Na2LiTlBr4 [Cmcm] by r2SCAN+rVV10 shifted to the HSE06 gap => zero-frequency electronic refractive index 1.84, ε_inf 3.40, refractive index n (λ = 589 nm) 1.89, optical birefringence (λ → ∞) 0.021, birefringence (λ = 589 nm) 0.022, Abbe number Vd 25